According to r2SCAN+rVV10, a surface O atom (bonded to 2 Ga, and to Mg of the adsorbate; 1.8 Å below the adsorbate-free surface's top heavy atom) beside the adsorbed product of the step O-H* + MgCp2 → O-Mg(C5H5)* + CpH on hydroxylated β-Ga2O3(010) surface with 5.8 terminal and 5.8 bridging OH groups per nm² (coverage = 0.73/nm2) (remark: the product may have lower forms) has a shortest bond length O-Ga of 1.80 Å, a longest bond length O-Ga of 1.88 Å and a bond length O-Mg (to the adsorbate) of 1.98 Å.